Computed values

compound, symmetry, case, functional, remark, isotropic ¹⁷⁷Hf hyperfine coupling a [MHz], axial ¹⁷⁷Hf hyperfine coupling b (A∥ = a + 2b) [MHz]
m-hafnium dioxide, -, "Mg(Hf)-Liᵢ, charge 0, spin 1/2, about C1 symmetry, nucleus: Hf with 7 O at 2.08 to 2.25 Å, 2.25 Å from the atom with the most spin", r2SCAN on HSE06 geometries, this charge is never the stable one; the isotropic part lacks core polarization, -13.8, -0.64
hafnium zirconate, Pc, "Ag(Hf) defect, polar orthorhombic phase, Hf and Zr in alternate (001) planes, charge -2, spin 1/2, about C1 symmetry, nucleus: Hf with 7 O at 2.05 to 2.26 Å, 3.7 Å from the atom with the most spin", PBEsol on HSE06 geometries, hardly checked against measurements for such a metal; the isotropic part lacks core polarization, 3.37, 0.98
HfSiO4, I41/amd, "Ni on Hf's site, charge -1, spin 3/2, about Cs symmetry, nucleus: Hf with 8 O at 2.10 to 2.29 Å, 3.5 Å from the atom with the most spin, mean of 2 alike", DD-PBE0 on HSE06 geometries, hardly checked against measurements for such a metal; the isotropic part lacks core polarization, -2.61, 0.15